DFT results

the transition state of the gas-phase ligand exchange Si(OCH3)4 + BH3 → SiH(OCH3)3 + BH2OCH3, singlet path by ωB97X-D3(BJ) -> modulus of the imaginary frequency ω‡ 185 cm⁻¹, bond length d_Si–B of the additional bond between the two reacting species 2.40 Å, Mayer bond index of the additional Si–B bond joining the two reactants 0.23, Hirshfeld charge of the first reactant fragment 0.11 e
transition state for gas-phase ligand exchange between SiCl4 and AlH(CH3)2 to give SiHCl3 and Al(CH3)2Cl, singlet path, step 1 of 2 by ωB97X-D3(BJ) -> modulus of the imaginary frequency ω‡ 184 cm⁻¹, Hirshfeld charge of the first reactant fragment 0.12 e